When the S<sub>C</sub>–N<sub>i</sub> center in 4H-SiC (P6<sub>3</sub>mc, No. 186) (ground-state structure at each charge state q) is calculated with DD-r2SCAN (remark: not checked against measurements), the trace of the relaxation volume tensor for q = -1, E<sub>F</sub> at the VBM is 20.9 Å^3, the relaxation volume of the defect with charge -1, electron chemical potential at the CBM is 20.4 Å^3, the change in formation energy per unit tensile biaxial strain in the (001) plane for charge state -1 with the Fermi level at the valence band maximum is -488 meV/%, the lowest slope of formation energy vs. tensile strain among defect orientations, uniaxial stress along [100], charge -1, Fermi level at the valence band maximum is -203 meV/% and the strain coefficient of the formation energy (tension positive) for uniaxial loading along [100] with free lateral relaxation, most positive over orientations, charge -1, Fermi level at E<sub>V</sub> is -178 meV/%.